Simulation summary

compound; space group; theory; remark; energy relative to the composition-weighted average of BeTi and GaTi in their Pm-3m forms [meV per atom]
BeGa2Ti3; P-3m1; DFT (PBE); doubtful: it includes the strain energy of another functional's geometry; 11.84